Computed values

Formula, Space group, Case, Functional, Remark, Result
amorphous In-Zn oxide (In:Zn = 2:1), -, "O atom (bonded to 2 In and 2 Zn; 2.72 Å from the defect) at interstitial H (charge -1; as H on metal; nearest metals Zn at 1.9 Å, In at 2.0 Å, Zn at 2.1 Å, Zn at 2.8 Å and In at 3.3 Å)", HSE06 on r²SCAN geometries, "such values missed their lab check; a learned potential made the glass; usually not the lowest form at this charge; the sign means little, as η is near 1", quadrupole coupling C_Q of ¹⁷O 2.50 MHz
reaction AlH2(Cp)* → AlH(Cp)* + H* on Al/Cu-terminated θ-CuAl2(101), -, -, RPBE//rev-vdW-DF2, an earlier saddle may be higher; the top lies below the separated reactants or products, activation barrier from the adsorbed reactant -0.19 eV; energy of the transition state relative to the gas-phase reactant -0.74 eV
bare W(110), -, "surface W atom (bonded to H and 10 W, and to C and Al of the adsorbate; 0.1 Å above the adsorbate-free surface's top heavy atom) beside intact adsorbed AlMe3, coverage 0.88 per nm²", RPBE ΔSCF on r²SCAN+rVV10 geometries, "its lab check passed, but had no case like this; at best metastable, as a reacted form is lower", "core-level W 4f7/2 binding energy (from the Fermi level, calibrated to one measured line) 31.28 eV; core-level W 4f7/2 binding-energy shift (relative to the substrate's own line) -0.12 eV"
α-GaN, -, "pair made of a P-on-N substitution and a Fe-on-Ga substitution, charge -1, spin 2, about Cs symmetry, nucleus: Fe with 3 N at 1.99 to 2.07 Å and 1 P at 2.25 Å, part of the defect and with the most spin", DD-PBE0 on HSE06 geometries, "transition-metal guests' couplings missed their lab check; the orbital term is left out, and may be large", isotropic ⁵⁷Fe hyperfine coupling a -11.5 MHz; axial ⁵⁷Fe hyperfine coupling b (A∥ = a + 2b) 5.43 MHz
"HfN/Al0.75Y0.25N/HfN stack in short circuit ((0001)-oriented wurtzite film, N-terminated (111) electrodes)", -, "8 cation layers, cation-ordered alloy with the minority species in zigzag chains, rocksalt-structured HfN strained into lattice match with the film, sharp-interface monodomain model, layers indexed from the interface at the tail of P", r²SCAN+rVV10, not checked against measurements; an electrode reconstructed, density of states at the Fermi level in cation plane 1 0.00082 per eV per cation; density of states at the Fermi level in cation plane 2 2.7e-05 per eV per cation; density of states at the Fermi level in cation plane 3 1.4e-05 per eV per cation; density of states at the Fermi level in cation plane 4 3.1e-06 per eV per cation; density of states at the Fermi level in cation plane 5 6.9e-06 per eV per cation; density of states at the Fermi level in cation plane 6 9.4e-05 per eV per cation
MoI2* → MoI* + I* on the Si-terminated Mo5Si3(110) surface, -, -, optB88-vdW//rev-vdW-DF2, this method puts whole depositions too far uphill, reaction energy (each species adsorbed separately) 0.56 eV
wurtzite ZnO, "P6_3mc, #186", "C-on-Zn substitution, defect charge +2, C relaxes away from the ideal site", r²SCAN + T-matrix, "not checked against measurements; the defect's scattering is probably a little low; a charged defect's resonance can depend on the cell's size; rough, as an atom is too loosely held to be harmonic", "lowest resonant phonon-scattering frequency (sharp or broad, from the scattering phase shifts) 1.3 THz"
gas-phase reaction MnCp(CO)2(NMe3) → MnCp(CO)(NMe3) + CO, -, -, a collision-limit estimate on ωB97M(2)//PBE0-D3(BJ), not checked against measurements; far from the other functionals; a ground state's spin is unsure, log10 of an upper bound on the high-pressure rate constant in s⁻¹ (400 °C) -0.7
cubic Sc2O3, "Ia-3, #206", "pair made of an O-site vacancy and a Zr-on-Sc substitution, lowest-energy configuration for each charge state", DFT-HSE06, the supercell may bias an open shell's anisotropy; not checked against measurements, change in formation energy at a hydrostatic volume change of -1.5% (charge 0) 30 meV; change in formation energy at a hydrostatic volume change of +1.5% (charge 0) -33 meV; change in formation energy at -2% biaxial strain in the (001) plane in the most favourable orientation (charge 0) -10 meV; change in formation energy at +2% biaxial strain in the (001) plane in the most favourable orientation (charge 0) -80 meV; change in formation energy at -1% strain under uniaxial stress along [110] in the most favourable orientation (charge 0) -10 meV; change in formation energy at +1% strain under uniaxial stress along [110] in the most favourable orientation (charge 0) -27 meV
a-InGaZnO (In:Ga:Zn = 1:2:1), -, "In atom (bonded to 5 O at 2.04 to 2.35 Å), sample 5, generated by quenching, no defect introduced", HSE06 on r²SCAN geometries, "such values missed their lab check, which had only other elements; a learned potential made the glass", quadrupole coupling C_Q of ¹¹⁵In 385 MHz
(101) surface of α-cristobalite SiO2 with 4.9 Q³ silanols/nm², -, "band of the bend of OH bonded to Hf and Si (one mode per cell) at the reacting site after the step O-HfCl3* + H2Se → O-HfCl2(SeH)* + HCl (earlier: HfCl4 binds at O-H and loses Cl as HCl), 1.6 nm² supercell", r²SCAN+rVV10, not checked against measurements; the product may have lower forms, "infrared intensity (per cell, field normal to the surface) 110 km/mol"
clean rutile GeO2(110) surface, -, "etch step NF3(g) → F (on 1 Ge) + NF2 (on 1 O) (NF3 breaking its N-F bond), 1.07 nm² supercell", transition-state theory on RPBE//r²SCAN+rVV10, not checked against measurements; sensitive to the slab's thickness, "log10 of the rate of crossing the barrier in s⁻¹ (from the gas at 1 Torr, per free site, 25 °C) -13.0; log10 of the rate of crossing the barrier in s⁻¹ (from the gas at 1 Torr, per free site, 250 °C) -6.8; log10 of the rate of crossing the barrier in s⁻¹ (from the gas at 1 Torr, per free site, 600 °C) -3.4"